PBEsol predicts that Pt3Ru3W2 (P-6m2, hexagonal) (remark: without LO-TO splitting) has a top zone-centre optical mode of 234 1/cm.
r2SCAN gives VAg2KO4 (I-42m, tetragonal) a directional harmonic mean hole mass ⟨1/mh*⟩⁻¹ of 1.087 m_0.
PBEsol gives AlB2P2As (Imm2, orthorhombic) (at a pressure of 2.5 GPa) a volume per atom of 14.6 Å³ per atom.
HSE06+D3 gives scandium(III) iodide (R-3, rhombohedral) ((0001) biaxial strain, ε = -1.5%) a volume per atom of 39.1 Å³ per atom.
PET-OMat-S (machine-learned potential) predicts that ordered Ba0.5Sr2.5NiO4 (C2, monoclinic) has a bulk modulus B of 81 GPa.
PBEsol gives CuAu2Ti (P4mm, tetragonal) a calculated VBM–CBM gap of 0.00 eV.
Hartree-Fock gives ordered InP0.8Sb0.2 (Cm, monoclinic) (uniaxial strain ∥ [100]: +3%) an energy difference ΔE with respect to the unstrained lattice of 9.317 meV per atom and an applied uniaxial stress (σ > 0 for tension) of 3.503 GPa.
HSE06 predicts that CuAuSi (F-43m, cubic) has a calculated VBM–CBM gap of 0.00 eV.
HSE06+D3(BJ) gives ordered Mo0.5W0.5NbS2Se2 (Pmm2, orthorhombic) a volume per atom of 18.5 Å³ per atom.
SevenNet-l3i5 (machine-learned potential) predicts that CuMoNbTi (F-43m, cubic) (remark: without LO-TO splitting) has a top zone-centre optical mode of 156 1/cm.
r2SCAN predicts that AgMg2Sb (Fm-3m, cubic) has a wavenumber of the lowest-lying optical phonon at the Brillouin zone centre (negative if imaginary) of 65.47 1/cm.
PBEsol gives CaLi2Na2P2 (R-3m, rhombohedral) (remark: doubtful) a directional harmonic mean hole mass ⟨1/mh*⟩⁻¹ of 0.393 m_0.
r2SCAN predicts that Ga4P3As (Pmm2) (remark: without LO-TO splitting) has a top zone-centre optical mode of 380 1/cm.
LDA gives TiZr2C (P-6m2, hexagonal) (remark: doubtful: it includes the strain energy of another functional's geometry) a formation enthalpy of -0.43 eV/atom.
PBEsol gives ordered Sc0.5In0.25Al0.25N (Pm, monoclinic) (uniaxial strain ∥ [010]: +2%) a low-frequency dielectric constant of 13.8.
r2SCAN gives Cu2Mg2Ca3As4 (P-3m1, trigonal) (lattice fixed to that of Sr3Mg2Cu2As4) (remark: without LO-TO splitting) a top zone-centre optical mode of 278 1/cm.